DFT results

BiSc2O2 (I4/mmm), (102) surface by r²SCAN+rVV10 → surface energy per unit area 1.01 J/m²
calcium rhodium phosphide (CaRhP) (P2₁3), (100) surface by DFT (r2SCAN) → surface energy per unit area 1.30 J/m²
lithium strontium bromide (Li₂SrBr₄) (Pnma), (100) surface by r²SCAN+rVV10 → surface energy per unit area 0.31 J/m²
yttrium monoaluminate perovskite(001) surface by DFT (r2SCAN) → surface energy per unit area 1.81 J/m²
yttrium zirconium nitride (YZr₂N₃) (Immm), (103) surface by DFT (r2SCAN) → surface energy per unit area 1.43 J/m²
potassium aluminium tetrafluoride(001) surface (P4/mbm) by r²SCAN+rVV10 (remark: may be polar) → surface energy per unit area 2.61 J/m²
barium tetragermanate(202̄1) surface (P321) by DFT (r2SCAN) → surface energy per unit area 1.17 J/m²
lithium cadmium titanium oxide (Li₂CdTiO₄) (I4̄2m), (101) surface by DFT (r2SCAN) → surface energy per unit area 1.04 J/m²
ordered InSe₀.₇₅S₀.₂₅(112̄0) surface (R3m) by r²SCAN+rVV10 → surface energy per unit area 0.77 J/m²
monochlorogermane(111) surface (Cmc2₁) by r²SCAN+rVV10 → surface energy per unit area 0.15 J/m²
Ca-Zn-Al compound Ca₂Zn₃Al₆ (P6̄2m), (101̄1) surface by DFT (r2SCAN) → surface energy per unit area 1.11 J/m²
praseodymium titanium oxide (Pr₂TiO₅) (Pnma), (010) surface by DFT (r2SCAN) → surface energy per unit area 0.98 J/m²
Ta-W compound TaW (Pm3̄m), (210) surface by DFT (r2SCAN) → surface energy per unit area 3.45 J/m²
strontium zirconium nitride (SrZrN₂) (P4/nmm), (100) surface by r²SCAN+rVV10 → surface energy per unit area 1.28 J/m²
palladium tin selenide (PdSnSe) (P2₁3), (110) surface by DFT (r2SCAN) → surface energy per unit area 0.82 J/m²
strontium copper scandium telluride (SrCuScTe₃) (Cmcm), (010) surface by DFT (r2SCAN) → surface energy per unit area 0.45 J/m²
triiron aluminide(210) surface (Fm3̄m) by DFT (r2SCAN) → surface energy per unit area 2.20 J/m²
Mg2Si2Sb3P (C2), (101) surface by DFT (r2SCAN) → surface energy per unit area 0.63 J/m²
Hf2ZrO (Cmmm), (110) surface by DFT (r2SCAN) → surface energy per unit area 2.13 J/m²
Sr-Ni-Al compound SrNiAl₄ (Cmcm), (041) surface, ISPIN = 1 by DFT (r2SCAN) → surface energy per unit area 0.99 J/m²
CdZn3Te4 (I-42m), (001) surface by DFT (r2SCAN) → surface energy per unit area 0.40 J/m²
Sc-Ni-Zn compound Sc₂Ni₂Zn (P4/mbm), (201) surface, ISPIN = 1 by DFT (r2SCAN) → surface energy per unit area 1.37 J/m²
Mg3Ga2S6 (R3), (11-23) surface by DFT (r2SCAN) → surface energy per unit area 0.55 J/m²
yttrium gold telluride (Y₄AuTe₃) (Cmmm), (010) surface by r²SCAN+rVV10 → surface energy per unit area 0.75 J/m²
zirconium nickel silicide (ZrNi₂Si₂) (I4/mmm), (103) surface, ISPIN = 1 by DFT (r2SCAN) → surface energy per unit area 1.81 J/m²
hafnium nickel arsenide (Hf₂Ni₃As₃) (Pnma), (101) surface, ISPIN = 1 by DFT (r2SCAN) (remark: perhaps lowered by a distortion) → surface energy per unit area 1.49 J/m²
diholmium trisulfide(0001) surface (R3̄c) by r²SCAN+rVV10 → surface energy per unit area 0.55 J/m²
Sc-Cu-Al compound ScCu₃Al₂ (P6₃/mmc), (112̄0) surface by DFT (r2SCAN) → surface energy per unit area 1.52 J/m²
Hg₂GeTe₄(001) surface (I4̄) by r²SCAN+D4 (remark: may be polar) → surface energy per unit area 0.53 J/m²
gold silicide (AuSi) (Pnma), (201) surface by DFT (r2SCAN) → surface energy per unit area 0.71 J/m²
ε-dititanium nitride(111) surface (P4₂/mnm) by DFT (r2SCAN) → surface energy per unit area 2.49 J/m²
Ga₂GeTe(101) surface (I4̄2d) by r²SCAN+rVV10 (remark: may be polar) → surface energy per unit area 0.84 J/m²